Calculated properties

PBE0 run on Ba₂LaF₇ in #71 (remark: the crystal is unstable) finished: ΔE_rxn for hydrolysis by H2O(g) releasing HF = 0.79 eV per HF